Computed values

r2SCAN with HSE06 band edges run on 3C-carborundum, potassium at an interstitial site (K_i), in the growth that favours it most, with chemical potentials relative to the elements of 0 eV for K (remark: a lower state may be missing; not checked against measurements) finished: formation energy with Fermi level at valence band top (charge +1) = 12.06 eV, formation energy with Fermi level at valence band top (charge 0) = 14.15 eV, formation energy with Fermi level at valence band top (charge -1) = 17.10 eV, formation energy with Fermi level in mid gap = 13.18 eV
r2SCAN with HSE06 band edges run on ferroelectric orthorhombic zirconium(IV) oxide, carbon-on-oxygen substitution (C_O), on the 4a site with 3 Zr + 1 O neighbours at a mean 2.23 Å, in the growth that favours it most, with chemical potentials relative to the elements of 0 eV for C and -4.59 eV for O (remark: not checked against measurements) finished: formation energy with Fermi level at valence band top (charge +4) = -6.70 eV, formation energy with Fermi level at valence band top (charge +3) = -4.42 eV, formation energy with Fermi level at valence band top (charge +2) = -1.65 eV, formation energy with Fermi level at valence band top (charge +1) = 1.31 eV, formation energy with Fermi level at valence band top (charge 0) = 4.28 eV, formation energy with Fermi level at valence band top (charge -1) = 7.24 eV
r2SCAN+rVV10 with HSE06 band edges run on 2H-WS2 in P63/mmc, O on S's site, in the growth that favours it most, with chemical potentials relative to the elements of -3.22 eV for O and -1.37 eV for S (remark: not checked against measurements) finished: formation energy with Fermi level at valence band top (charge 0) = 0.48 eV, formation energy with Fermi level in mid gap = 0.48 eV
hybrid DFT (HSE06) run on sinoite (disilicon dinitride oxide), ruthenium-on-silicon substitution (Ru_Si), with the pure elements as reservoirs (remark: a hybrid suits this metal reservoir poorly; not checked against measurements) finished: formation energy with Fermi level at valence band top (charge -3) = 20.52 eV, formation energy with Fermi level at valence band top (charge -4) = 26.79 eV
r2SCAN with HSE06 band edges run on cubic Y2O3 in Ia-3, interstitial Au, in the growth that favours it most, with chemical potentials relative to the elements of 0 eV for Au (remark: a lower state may be missing; not checked against measurements) finished: formation energy with Fermi level at valence band top (charge +2) = 0.46 eV, formation energy with Fermi level at valence band top (charge +1) = 1.62 eV, formation energy with Fermi level at valence band top (charge 0) = 5.64 eV, formation energy with Fermi level in mid gap = 4.45 eV
r2SCAN with HSE06 band edges run on α-trisilicon tetranitride, palladium at an interstitial site (Pd_i), in the growth that favours it most, with chemical potentials relative to the elements of -0.28 eV for Pd (remark: a lower state may be missing; not checked against measurements) finished: formation energy with Fermi level at valence band top (charge +2) = 0.32 eV, formation energy with Fermi level at valence band top (charge +1) = 0.85 eV, formation energy with Fermi level at valence band top (charge 0) = 3.02 eV, formation energy with Fermi level at valence band top (charge -1) = 8.62 eV, formation energy with Fermi level at valence band top (charge -2) = 13.71 eV, formation energy with Fermi level at valence band top (charge -3) = 20.08 eV
r2SCAN with HSE06 band edges run on zinc-blende ZnSe in F-43m, Sb on Zn's site, in the growth that favours it most, with chemical potentials relative to the elements of 0 eV for Sb and -1.23 eV for Zn (remark: the defect may not keep this charge in a larger cell; an unsure finite-size correction; not checked against measurements) finished: formation energy with Fermi level at valence band top (charge +3) = 0.24 eV
r2SCAN+rVV10 with HSE06 band edges + a polaron self-interaction correction run on cubic In3AlAs4 in P-43m, nitrogen at an interstitial site (N_i), an ordered alloy, in the growth that favours it most, with chemical potentials relative to the elements of -2.13 eV for N (remark: a lower state may be missing; not checked against measurements) finished: formation energy with Fermi level at valence band top (charge 0) = 4.38 eV, formation energy with Fermi level in mid gap = 4.38 eV
r2SCAN+rVV10 with HSE06 band edges run on 1T-hafnium(IV) sulfide in P-3m1, nitrogen-on-sulfur substitution (N_S), in the growth that favours it most, with chemical potentials relative to the elements of -1.03 eV for N and -0.88 eV for S (remark: not checked against measurements) finished: formation energy with Fermi level at valence band top (charge +1) = 2.48 eV, formation energy with Fermi level at valence band top (charge -1) = 2.16 eV, formation energy with Fermi level in mid gap = 1.23 eV
r2SCAN+rVV10 with HSE06 band edges run on zinc-blende GaSb in F-43m, Ru on Ga's site, in the growth that favours it most, with chemical potentials relative to the elements of -0.71 eV for Ru and -0.33 eV for Ga (remark: an unsure finite-size correction; the defect may not keep this charge in a larger cell; not checked against measurements) finished: formation energy with Fermi level at valence band top (charge -2) = 4.17 eV, formation energy with Fermi level at valence band top (charge -3) = 5.69 eV
r2SCAN with HSE06 band edges run on zinc-blende gallium monophosphide, chromium at an interstitial site (Cr_i), in the growth that favours it most, with chemical potentials relative to the elements of -0.14 eV for Cr (remark: a lower state may be missing; the defect may not keep this charge in a larger cell; an unsure finite-size correction; not checked against measurements) finished: formation energy with Fermi level at valence band top (charge +3) = 1.71 eV
hybrid DFT (HSE06) run on h-boron nitride in P6_3/mmc, iridium-on-boron substitution (Ir_B), with the pure elements as reservoirs (remark: a hybrid suits this metal reservoir poorly; not checked against measurements) finished: formation energy with Fermi level at valence band top (charge -2) = 16.59 eV, formation energy with Fermi level at valence band top (charge -3) = 21.79 eV
r2SCAN with HSE06 band edges run on polar orthorhombic hafnium(IV) oxide in Pca2_1, carbon at an interstitial site (C_i), in the growth that favours it most, with chemical potentials relative to the elements of 0 eV for C (remark: a lower state may be missing; an unsure finite-size correction; not checked against measurements) finished: formation energy with Fermi level at valence band top (charge +4) = -5.06 eV
r2SCAN with HSE06 band edges run on trigonal lithium metaniobate, magnesium at an interstitial site (Mg_i), in the growth that favours it most, with chemical potentials relative to the elements of -2.47 eV for Mg (remark: a lower state may be missing; the guest may have taken a host atom's site; not checked against measurements) finished: formation energy with Fermi level at valence band top (charge +2) = -6.97 eV, formation energy with Fermi level in mid gap = -1.94 eV
r2SCAN with HSE06 band edges run on anatase titanium(IV) oxide, lithium-on-titanium substitution (Li_Ti), in the growth that favours it most, with chemical potentials relative to the elements of -3.08 eV for Li and -7.8 eV for Ti (remark: not checked against measurements) finished: formation energy with Fermi level at valence band top (charge +2) = 2.57 eV, formation energy with Fermi level at valence band top (charge +1) = 3.32 eV, formation energy with Fermi level at valence band top (charge 0) = 4.48 eV, formation energy with Fermi level at valence band top (charge -3) = 8.42 eV, formation energy with Fermi level in mid gap = 2.97 eV
hybrid DFT (HSE06) run on hexagonal lanthanum sesquioxide, nickel at an interstitial site (Ni_i), with the pure elements as reservoirs (remark: a lower state may be missing; a hybrid suits this metal reservoir poorly; not checked against measurements) finished: formation energy with Fermi level at valence band top (charge 0) = 2.80 eV, formation energy with Fermi level at valence band top (charge -2) = 12.60 eV